Compound & Space group & Case & Method & Remark & Isotropic HFCC of ²⁹Si [MHz] & Anisotropic HF interaction constant b for ²⁹Si (defined by A∥ = a + 2b) [MHz] \\
\hline
4H-SiC & P6_3mc, #186 & Mg(Si)–As(Si) center, 4H polytype, charge +1, spin 1, on the hexagonal site of Si and the quasi-cubic site of Si, about Cs symmetry, nucleus: Si with 4 C at 1.86 to 1.90 Å, 1.86 Å from the atom with the most spin & PBEsol on HSE06 geometries & the isotropic part lacks core polarization & 8.85 & -0.06 \\